| Compound | Space group | Case | Theory | Surface energy [J/m^2] |
|---|---|---|---|---|
| tetragonal Pt5Ni4Cu(110) | P4/mmm, tetragonal | 5.7 Å thick film | DFT-PBEsol | 2.4 |
| hexagonal BaMgAu(10-10) | P-62m, hexagonal | 7.0 Å thick film | MACE-MPA-0 (machine-learned potential) | 0.4 |
| tetragonal TaNb2Mn3(110) | P4/mmm, tetragonal | 6.4 Å thick film | PET-OMat-S (machine-learned potential) | 2.5 |
| trigonal Li3LaAs2(10-10) | P-3m1, trigonal | 11.2 Å thick film | r2SCAN+D3(BJ) | 1.4 |